First-principles data

1T-PtSe<sub>2</sub> (P-3m1) ((0001) in-plane biaxial strain of +2.25%) was studied in r²SCAN+D3(BJ), where its a-axis length equals 3.817 Å, its unit-cell edge length c equals 4.954 Å, its mass density equals 9.378 g/cm3, its average nearest-neighbor distance equals 2.534 Å, its minimum first-shell distance around Se equals 2.534 Å and its d<sub>max</sub> from Se to its first coordination shell equals 2.534 Å. Experiment gives unstrained PtSe2 (Cd(OH)2 type, P-3m1) a = 3.728, c = 5.081 Å (293 K, X-ray powder diffraction). Experiment gives unstrained PtSe2 (P-3m1) a density of 9.53 g/cm³.